DFT results

| Compound | System | Functional | Remark | Result |
|---|---|---|---|---|
| thermal ALD cycle Mo(C$_6$H$_6$)(CO)$_3$ / purge / CH$_3$CH(CH$_3$)OH / purge for Mo on Mo(110) | doses: 10 Pa for 2 s then 100 Pa for 10 s, with 5 s purges | a mean-field microkinetic model on RPBE//rev-vdW-DF2 (worse than guessing on published processes) | this model missed its lab check; the model has no sink for the precursor's carbon, so any that stays limits growth; self-limited growth, with solid C favoured; the precursor alone deposits more if its residues can form a compound; growth that counts as self-limited may still rise with the dose | net Mo growth per cycle (300 °C) 4.3 atoms/nm² |
| Si(100)-(2×1), with one H on each dimer atom | etch step (*Si)2(*SiH)SiH + Cl2(g) → (*Si)(*SiH)SiHCl + *SiCl (Cl2 breaking the Si-Si back bond), 1.18 nm² cell | r²SCAN+rVV10 | other bonds change too; the saddle covers only part of the step | Si-Cl distance at the transition state (a bond that the reaction forms, shorter of two) 2.21 Å; Si-Cl distance at the transition state (a bond that the reaction forms, longer of two) 5.58 Å; Cl-Cl distance at the transition state (a bond that the reaction breaks) 2.75 Å; Si-Si distance at the transition state (a bond that the reaction breaks) 2.37 Å; lower bound on the transition state's imaginary frequency 20 cm-1 |
| α-cristobalite SiO2(101) with 4.9 F per nm² | etch step (*O)SiF3 + H2O(g) → *OH + SiF3(OH)(g) (H2O breaking the last Si-O back bond; once the site has reacted with 2 HF), 1.63 nm² cell | transition-state theory on RPBE//r²SCAN+rVV10 | r2SCAN+rVV10 missed its lab check on barriers | log10 of the rate of crossing the barrier in s⁻¹ (from the gas at 1 Torr, per free site, 25 °C) -18.2; log10 of the rate of crossing the barrier in s⁻¹ (from the gas at 1 Torr, per free site, 250 °C) -9.6; log10 of the rate of crossing the barrier in s⁻¹ (from the gas at 1 Torr, per free site, 600 °C) -4.9 |
| bare Ge(001) slab with the (2×1) reconstruction | band of the Si-H stretch of SiH3 bonded to Si (the lower in wavenumber of 2 such; one mode per cell) at the reacting site after the step Si2H6(g) → Si2H5* + H* (at neighbouring atoms of two dimers in one row (bare Ge and bare Ge)), computational cell 2.6 nm² in area | r²SCAN+rVV10 | the product may have lower forms | mean length of the stretching bonds 1.494 Å; Cartesian force constant between the bond's two atoms (along the bond) 15.4 eV/Å² |